Computed values

Crystal, Symmetry, Case, Theory, Remark, Result
Hf2VC3(110) surface, I4/mmm, 9.0 Å film, HSE12s+SOC, doubtful: it includes the strain energy of another functional's geometry, specific surface energy 1.33 J/m2
ScNi4Cu, F-43m, "Cu_Ni^0, 24-atom cell, from the pure elements", GGA-PBEsol, -, formation enthalpy 0.15 eV
ScHfCuGa, F-43m, "neutral Sc-on-Cu antisite, 32-atom cell, from the pure elements", PET-OMat-S (machine-learned potential), -, formation enthalpy 0.79 eV
ZrSiS, P4/nmm, "Sb_Si, 1 in 8", WC, doubtful: it includes the strain energy of another functional's geometry, substitutional energy 1.37 eV
SrIrNiZn, -, "(11-20) surface slab, about 8 Å thick", HSE06 hybrid DFT, -, electron work function 3.69 eV
BaMnNiP2, I-4m2, "Cr substituting for Mn, 1 in 5", SevenNet-l3i5 (machine-learned potential), -, substitutional energy 0.28 eV
ordered In0.8Ga0.2As0.4Sb0.6(010) surface, Imm2, 8.9 Å film, r2SCAN meta-GGA, -, electron affinity χ 4.20 eV
ordered Cd0.75Hg0.25Se, Pm, -, HSE06 hybrid DFT, -, computed widest band gap in the vicinity of the Fermi level 1.069 eV; computed E_LUMO − E_HOMO 1.069 eV
RbCaCl3, P4/mbm, -, GGA-PBEsol, -, formation energy from the elements -2.32 eV/atom
Cs2LiFeCl6, -, "(110) surface slab, about 14 Å thick", DFT-LDA, not the ground state, E_vac − E_VBM 6.12 eV
TaIr2Cu, I4/mmm, -, rev-vdW-DF2, doubtful: it includes the strain energy of another functional's geometry, formation energy from the elements -0.44 eV/atom
TiWNi2Si2(010) surface, P21/m, 3.6 Å film, HISS, doubtful: it includes the strain energy of another functional's geometry, specific surface energy 2.60 J/m2